rhombohedral CdSb2S4 [R-3m, rhombohedral] by HSE06+D3 => average electron effective mass 0.25 m₀
orthorhombic MgZnGa2Al2O8 [Imm2, orthorhombic], (001)-plane biaxial strain: -1.5% by r2SCAN+D4 => average electron effective mass 0.33 m₀
trigonal TiZr2SSe5 [P3m1, trigonal] by SCAN+rVV10 (remark: doubtful: the gap is so narrow that the bands may be inverted) => average electron effective mass 0.69 m₀
tetragonal SrY2F8 [P4/mmm, tetragonal] by mBEEF => average electron effective mass 0.77 m₀
trigonal MgZnMo2N4 [P-3m1, trigonal], under uniaxial strain of -3.6% in the [0001] direction by r²SCAN => average electron effective mass 0.51 m₀
hexagonal RbKNaP [P63mc, hexagonal] by PBEsol => average electron effective mass 0.12 m₀
tetragonal RuBi4Br2 [I4/m, tetragonal], +3% (110) biaxial strain, out-of-plane dimension fixed by rev-vdW-DF2 => average electron effective mass 0.68 m₀
rhombohedral SrSnZr2O6 [R3, rhombohedral] by MS-B86bl => average electron effective mass 2.21 m₀
R-Nb2O5 [C2/m], +1.2% uniaxial strain along [001] by LDA => average electron effective mass 0.59 m₀ [measured: Nb2O5 (α): electron mass = 4 m_e (oxygen-deficient, n-type, Seebeck effect)]
orthorhombic potassium metatantalate (KTaO3) [Cmmm, orthorhombic] by EV93 => average electron effective mass 0.51 m₀ [measured: KTaO3 (phase not stated): electron mass = 0.8 m_e (n-type, slightly oxygen-deficient, from transport, transport measurements)]
C7H5IO2 [P21], at 3 GPa by vdW-DF (remark: doubtful) => average electron effective mass 3.93 m₀
monoclinic C16H28N2S2Zn [C2, monoclinic] by LDA => average electron effective mass 2.41 m₀
rhombohedral Sr3Nb2O8 [R-3m, rhombohedral] by SG4 => average electron effective mass 0.44 m₀
trigonal Mg4Zn4S7Se [P3m1, trigonal] by LDA => average electron effective mass 0.18 m₀
tetragonal Ca2B2SiO7 [P-421m, tetragonal], under uniaxial strain of -1% in the [100] direction by PBEsol => average electron effective mass 0.57 m₀
trigonal Mo2S2SeTe [P3m1, trigonal], (0001)-plane biaxial strain: -1% by r2SCAN+D3(BJ) => average electron effective mass 0.57 m₀
WMoSSe3 [Pm], -0.8% uniaxial strain along [010] by mBJ (remark: doubtful) => average electron effective mass 0.68 m₀
rhombohedral HgGeO3 [R-3c, rhombohedral] by MN12-SX (remark: doubtful: the k-mesh, or the interpolation on it, may be too coarse) => average electron effective mass 0.14 m₀
trigonal SrBi2O6 [P-31m, trigonal], at 7.5 GPa by GLLB-SC => average electron effective mass 0.49 m₀
C26H12F6N2S4 [P-1] by PBEsol+D3 (remark: doubtful) => average electron effective mass 7.58 m₀
tetragonal K2SnBrI3 [I4mm, tetragonal] by r²SCAN => average electron effective mass 0.17 m₀
monoclinic C2N4O4S3 [C2/c, monoclinic] by rVV10 => average electron effective mass 2.88 m₀
cinnabar-type mercury(II) selenide, under +1.2% shear between [11-20] and [1-100] by optB88-vdW => average electron effective mass 0.59 m₀ [measured: unstrained HgSe (zinc blende, F-43m): electron mass = 0.03 m_e]
BeTe [F-43m], +1.6% biaxial strain in the (111) plane by r²SCAN => average electron effective mass 0.37 m₀